AgPd2Se3 (P-3m1); DFT (r2SCAN); density of states at the Fermi level: 0.053 per eV per atom